| Compound | Symmetry | Method | Calculated Eg [eV] |
|---|---|---|---|
| Ba₂Cu₂CoO₂Se₂ | No. 139 | hybrid DFT (HSE06) | 0.0 |
| Ta₄SiC₂Sb | No. 187 | DFT (LDA) | 0.0 |